First-principles data

Within HSE06-D3(BJ)//r2SCAN+rVV10 with a CCSD(T) cluster correction, the etch step (*O)2Si(CH3)2 + HF(g) + HF(g) → (*O)2SiF(CH3) + CH4(g) + HF(g) (HF replacing CH3, with a second HF as the proton's relay) on a-SiO2 with 4.1 Si-CH3 groups/nm² (at the silicon atom that originally has 1.64 and 1.65 Å Si-O bonds and 1.84 and 1.85 Å Si-C bonds, losing the 1.85 Å bond, 1.45 nm² per cell) (remark: not checked against measurements; one patch of a glass that a learned potential made; one site of one small amorphous model) is found to have a combined adsorption energy E_ads of both molecules in the pre-reaction complex (negative if favourable) of -0.75 eV. Within HSE06-D3(BJ)//r2SCAN+rVV10 with a CCSD(T) cluster correction, the etch step (*N)2(*NH)SiH + HF(g) + H2O(g) → (*N)2(*NH)SiF + H2(g) + H2O(g) (HF replacing H, with H2O as the proton's relay) on β-Si3N4(0001) with 6.0 NH2 and 6.0 NH per nm² (1.50 nm² cell) (remark: not checked against measurements) is found to have a combined adsorption energy E_ads of both molecules in the pre-reaction complex (negative if favourable) of -1.16 eV, an energy of reaction for infinitely separated reactants and products of -1.52 eV, a reaction energy from separated reactants to adsorbed products of -1.99 eV and a combined desorption energy of the two volatile products of 0.47 eV. The etch step (*Si)SiF3 + HF(g) + H2O(g) → *SiH + H2O(g) + SiF4(g) (HF breaking the last Si-Si back bond, with H2O as the proton's relay) on (111) surface of silicon with every outermost atom terminated by a single hydrogen atom (supercell cross-section 1.15 nm²) was studied in HSE06-D3(BJ)//r2SCAN+rVV10 with a ωB97M-V cluster correction (remark: not checked against measurements), where its combined adsorption energy E_ads of both molecules in the pre-reaction complex (negative if favourable) equals -0.70 eV, its energy of reaction for infinitely separated reactants and products equals -1.17 eV, its reaction energy from separated reactants to adsorbed products equals -1.51 eV and its combined desorption energy of the two volatile products equals 0.34 eV. The etch step (*Ge)2(*GeH)GeF + HF(g) + HF(g) → (*Ge)2GeF2 + *GeH2 + HF(g) (HF breaking the Ge-Ge dimer bond, with a second HF as the proton's relay) on Ge(100)-(2×1):H with one H per dimer atom (supercell cross-section 1.28 nm²) was studied in r2SCAN+rVV10 (remark: not checked against measurements), where its combined adsorption energy E_ads of both molecules in the pre-reaction complex (negative if favourable) equals -0.98 eV, its energy of reaction for infinitely separated reactants and products equals -0.67 eV, its reaction energy from separated reactants to adsorbed products equals -1.14 eV and its desorption energy of the gas-phase product equals 0.47 eV.